LDA predicts that the (001) surface of CuMoO4-III (P-1) (17.4 Å film) (remark: not the ground state; doubtful: the run may have ended in a false, metastable or unconverged electronic or spin state) has a density of states within about 0.2 eV of the Fermi level of 0.439 states/eV per atom and a largest spin moment on one atom of 0.000 μB. r2SCAN predicts that Ga substituting for Si in V3Si (C2) (1 in 8) has a lattice constant a of 10.52 Å, a lattice constant b of 9.375 Å, a lattice constant c of 4.850 Å, a mean distance from the doped site to its 8 nearest neighbours of 2.513 Å and a change in volume per atom of 0.619 %. PBEsol gives YCuO3 (Pbcm, orthorhombic) a mean electron effective mass of 3.37 m_e. LDA gives the SrSn5 (010) surface (Immm, orthorhombic) (6.9 Å thick film) (remark: doubtful) a density of states within about 0.2 eV of the Fermi level of 0.571 states/eV per atom. PBEsol gives the V(Co)⁰ defect in ZrRuCo2B (P4/mmm, tetragonal) (pure-element reservoirs, 30-atom supercell) a formation energy of 1.11 eV. HSE06 predicts that Au4AgIn (P2/m, monoclinic) has a density of states within about 0.4 eV of the Fermi level of 0.245 states/eV per atom. r2SCAN gives the Cs2TiClBr5 (100) surface (I4mm, tetragonal) (3.7 Å thick film) an ionization energy of 6.53 eV. PBEsol gives a (100) film of Au4Ag5In (about 7 Å thick (on the ordered crystal's own axes), with Pt for the outermost Ag) (remark: doubtful) a work function of 5.11 eV.